{"formula": "clean W(110) surface", "case": "surface W atom (bonded to H and 10 W, and to 2 C of the adsorbate; 0.1 Å above the adsorbate-free surface's top heavy atom) beside reacted GaEt3 (split into C4H10Ga (on W) and C2H5 (on W)), coverage 0.88 per nm²", "xc": "r²SCAN+rVV10", "remark": "other products may be lower", "interatomic distance between bonded W and H atoms [Å]": 2.02, "d_min(W–W) [Å]": 2.74, "W-W bond length (max) [Å]": 3.19, "shortest W(surface)–C(adsorbate) bond length [Å]": 2.34, "maximum W–C bond distance to the adsorbate [Å]": 2.51}
{"formula": "anatase (titania)", "case": "titanium monovacancy next to a hydrogen interstitial defect (V_Ti–H_i), charge -3, atom: O with 2 Ti at 1.79 to 1.81 Å, 2.3 Å from the defect", "xc": "PBEsol ΔSCF on r²SCAN geometries", "remark": "such values missed their lab check", "O 1s BE shift vs. pristine crystal [eV]": -0.69}
{"formula": "wurtzite Al0.75Sc0.25N with 8.33% In on the cation sublattice", "case": "stress-free, one quasi-random Al32Sc12In4N48 cell", "xc": "r²SCAN+rVV10", "average Born effective charge of Al perpendicular to the c axis [e]": 2.62, "mean c-axis Born effective charge of Al [e]": 2.73, "average Born effective charge of In perpendicular to the c axis [e]": 2.68, "mean c-axis Born effective charge of In [e]": 2.88, "average Born effective charge of Sc perpendicular to the c axis [e]": 2.99, "mean c-axis Born effective charge of Sc [e]": 3.25}
{"formula": "gas-phase reaction Si(CH3)3(N(CH3)2) + SiH3OH → Si(CH3)3(OSiH3) + HN(CH3)2", "case": "second reactant: a molecular model of a lone silanol, in its smallest model; surface modeled: silica", "xc": "PBE0-D3(BJ)//ωB97X-D3(BJ)", "remark": "not checked against measurements", "heat of reaction ΔH at 298 K [kJ mol⁻¹]": -66.2}
{"formula": "bare C54-TiSi2(001)", "case": "reaction Hf(OtBu)4 → C16H35HfO4* + H* (by C-H scission; Hf(OtBu)4 = tetrakis(tert-butoxo)hafnium), 1.57 nm² cell", "xc": "rev-vdW-DF2//r²SCAN+rVV10", "remark": "r2SCAN+rVV10 missed its lab check on barriers; the slab has a lower form", "energy barrier with respect to the adsorbed state [eV]": 0.84, "apparent activation energy relative to the separated reactants [eV]": -2.36}
{"formula": "bare Ru(0001) versus amorphous Si3N4 with 4.3 NH2 and 4.3 NH per nm²", "case": "initial uptake of tricarbonyl(2,3-dimethylbutadiene)ruthenium after the inhibitor trimethoxy(propyl)silane (100 Pa; a layer with a one-molecule gap in each cell wherever it stays), precursor at 10 Pa", "xc": "transition-state theory on optB88-vdW//r²SCAN+rVV10 (no better than guessing on published processes)", "remark": "r2SCAN+rVV10 missed its lab check on sticking probabilities; first steps on ideal surfaces, not a film's selectivity; one patch of a glass that a learned potential made; the slab has a lower form; this approach missed its lab check on selectivity; uptake on Ru(0001) is rough", "lg of the substrate-to-substrate uptake rate ratio, Ru(0001) divided by Si3N4, T = 150 °C": 14.2, "lg of the substrate-to-substrate uptake rate ratio, Ru(0001) divided by Si3N4, T = 250 °C": 12.3, "lg of the substrate-to-substrate uptake rate ratio, Ru(0001) divided by Si3N4, T = 350 °C": 11.0}
{"formula": "gaseous SnCl3I", "xc": "PBE0-D3(BJ)", "Sn-Cl bond distance, center to ligand [Å]": 2.299, "Sn-I bond distance, center to ligand [Å]": 2.638, "q(Sn) of the central atom, IAO [e]": 1.13, "atoms-in-molecules (AIM) charge of the central Sn atom [e]": 1.88}
{"formula": "[Co(NH2OH)2(H2O)4]²⁺(aq)", "case": "octahedral, quartet, ligand bound by 1 O on N and 1 amine N, protonated at O on N and amine N; ligand, in any protonation state: hydroxylamine", "xc": "ωB97M-V/SMD//B3LYP-D4 with 12 explicit outer waters", "Σq_IAO(outer H2O) [e]": 0.38}
{"formula": "otherwise clean Si(001)-2×1", "case": "reaction GaCH3* → Ga* + CH3* (decomposition of an adsorbed fragment; the group's CH3 moves to a surface Si atom that is two bonds from its site) bridging the two atoms of one dimer (Si and Si), 2.36 nm² cell", "xc": "transition-state theory on rev-vdW-DF2//r²SCAN+rVV10", "remark": "r2SCAN+rVV10 missed its lab check on barriers; the surface rearranged as it relaxed", "log10 k_IS→TS (k in s⁻¹, IS = start of the path) at 400 °C": 6.4, "log10 k_IS→TS (k in s⁻¹, IS = start of the path) at 600 °C": 7.8, "log10 k_IS→TS (k in s⁻¹, IS = start of the path) at 800 °C": 8.7, "log10 k_IS→TS (k in s⁻¹, IS = start of the path) at 1000 °C": 9.3}
{"formula": "gaseous RuMe(CO)", "case": "name: carbonyl(methyl)ruthenium", "xc": "B2GP-PLYP-D3(BJ)//ωB97X-D3(BJ)", "remark": "not checked against measurements; a ground state's spin is unsure", "electron affinity E(optimized neutral) − E(optimized anion) [eV]": 1.22, "anion VDE [eV]": 2.10}
{"formula": "extra La atom in amorphous fluorosilicate glass (SiOF) with 7% F", "case": "charge 0, mean over cells' lowest sites", "xc": "DD-PBE0 on r²SCAN geometries", "remark": "not checked against measurements; the glass is a bond-switching model", "solution energy (atomic La reference) [eV]": -2.94}
{"formula": "first transition state in the aqueous cleavage of the Si-O bond of Si(OSiH3)2F-OSiH3 (a cluster model of SiO2) by HF with H3PO4", "case": "3 further explicit waters, etchant at 1 mol/L, its parts already together, associative path; at this point: Si-F forms and H transfer", "xc": "ωB97M-V/SMD//B3LYP-D4", "Wiberg index of the scissile Si–O bond to the leaving group": 0.74, "IAO-derived charge of the silicon center [e]": 1.96, "charge of the departing O atom in the intrinsic atomic orbital basis [e]": -1.01, "Wiberg index for the partially formed Si-F bond": 0.17}
{"formula": "fragmentation of gaseous SiCl3(OSiH3) into SiCl3 and SiH3O⁻ upon electron capture", "xc": "B2GP-PLYP-D3(BJ)//ωB97X-D3(BJ)", "remark": "not checked against measurements", "thermochemical onset at 0 K [eV]": 2.61}
{"formula": "In-Ga-Zn oxide (amorphous, 5:1:3 metal atomic ratio)", "case": "In atom (bonded to 6 O at 2.08 to 2.40 Å), defect-free, quenched sample 3", "xc": "LAK on r²SCAN geometries", "remark": "such values missed their lab check, which had only other elements; a learned potential made the glass", "QCC C_Q for In-115 [MHz]": -272}
{"formula": "aluminum nitride", "case": "palladium atom occupying an aluminum lattice site (Pd_Al), neutral, 3 unpaired electrons, 1e20 defects/cm³, averaged over directions", "xc": "HSE06 (partly with r²SCAN force constants) + T-matrix and Boltzmann transport", "remark": "the same calculation in r2SCAN missed its lab check; leaves out scattering by the defect's spin or reorientation", "lattice thermal conductivity at room temperature with defect scattering from the mass difference only [W m⁻¹ K⁻¹]": 148, "LTC at room temperature with the defect modelled solely by changes in interatomic force constants [W m⁻¹ K⁻¹]": 203}
{"formula": "amorphous Hf2Si", "case": "melt-quenched", "xc": "r²SCAN on PBEsol geometries", "remark": "not fully relaxed; a learned potential made the glass", "approximate relative weight of Hf states in the projected DOS at E_F [%]": 95, "approximate relative weight of Si states in the projected DOS at E_F [%]": 5}
{"formula": "w-ZnO containing uncompensated V_O at 6.25% of the O sites", "case": "stress-free, Zn48O45 cell, single domain", "xc": "LDA", "remark": "not checked against measurements", "stiffness matrix element C11 [GPa]": 209, "stiffness matrix element C12 [GPa]": 122, "stiffness matrix element C13 [GPa]": 105, "stiffness matrix element C33 [GPa]": 217, "stiffness matrix element C44 [GPa]": 40}
{"formula": "BN", "sg": "F-43m", "case": "Si on B's site next to interstitial H, in its lowest form at each charge", "xc": "HSE06", "remark": "the pair may not be bound; not checked against measurements", "charge-state transition level (2+/0) referenced to the VBM [eV]": 2.45, "dε(+2/0)/dP, referenced to the VBM [meV/GPa]": -6, "shift per unit pressure of the (+2/0) trap depth measured from the conduction band edge, E_C − E_T [meV/GPa]": 9}
{"formula": "attack of aqueous F⁻, accompanied by NH4⁺, that breaks the Si–Si bond of the Si cluster model Si(OH)3-SiH3", "case": "3 further explicit waters, etchant at 1 mol/L, its parts already together, associative path", "xc": "ωB97M-V/C-PCM//B3LYP-D4", "remark": "this method missed its lab check", "Gibbs free energy change from the separated reactants to the product complex at 25 °C [kJ mol⁻¹]": -92.4}
{"formula": "clean Rh(111) surface", "case": "reacted AlMe2Cl (split into CH3AlCl (on Rh) and CH3 (on Rh)), coverage 1.01 per nm²", "xc": "r²SCAN on r²SCAN+rVV10 geometries", "remark": "other products may be lower", "work function after adsorption [eV]": 4.84}
{"formula": "sapphire (aluminum oxide)", "case": "aluminum monovacancy (V_Al), charge 0, spin 3/2, about C3 symmetry, nucleus: O with 3 Al at 1.76 to 1.86 Å, 2.81 Å from the atom with the most spin, mean of 3 alike", "xc": "DD-PBE0 on HSE06 geometries", "remark": "the ground state is unsure", "isotropic ¹⁷O hyperfine constant A_iso [MHz]": -1.01, "anisotropic ¹⁷O hyperfine coupling constant b (A∥ = a + 2b) [MHz]": -1.22, "eQV_zz/h at the ¹⁷O nucleus [MHz]": 2.85, "spin density integrated over the atom's Voronoi cell [electrons]": 0.018}
{"formula": "bare C54-TiSi2(001) versus methylated amorphous SiO2 (a model of SiOCH), with 2.8 Si-CH3 and 1.4 OH per nm²", "case": "initial uptake of tricarbonyl(trimethylenemethane)ruthenium after the inhibitor bis(dimethylamino)dimethylsilane (100 Pa; a layer with a one-molecule gap in each cell wherever it stays, which leaves SiOCH with none), precursor at 10 Pa", "xc": "transition-state theory on r²SCAN+rVV10 (no better than guessing on published processes)", "remark": "this method missed its lab check on sticking probabilities; first steps on ideal surfaces, not a film's selectivity; one patch of a glass that a learned potential made; the slab has a lower form; the slab may have a lower form; this approach missed its lab check on selectivity; uptake on SiOCH may be too low; uptake on TiSi2(001) may be too high", "base-10 logarithm of the TiSi2(001)-to-SiOCH uptake rate ratio at 150 °C": 11.0}
{"formula": "gas-phase dissociation BMe(OH2) → BMe + H2O", "xc": "PBE0-D3(BJ)//ωB97X-D3(BJ)", "remark": "not checked against measurements", "bond cleavage energy at 0 K [eV]": 0.22}
{"formula": "amorphous SiO2 film surface with an areal OH density of 4.1/nm²", "case": "reaction O-H* + Hf(NEtMe)4 → O-Hf(NEtMe)3* + HNEtMe (Hf(NEtMe)4 = tetrakis(ethylmethylamido)hafnium) at a full inhibitor layer of bis(dimethylamino)dimethylsilane (bound by SiMe2(NMe2)2 + H* → SiC4H12N* + C2H7N; 2.1 per nm²), 1.45 nm² cell", "xc": "optB88-vdW//r²SCAN+rVV10", "remark": "not checked against measurements; one patch of a glass that a learned potential made; the slab has a lower form", "E(adsorbed products) − E(separated reactants) [eV]": -1.19, "reaction energy including product desorption, relative to the separated reactants [eV]": -1.03}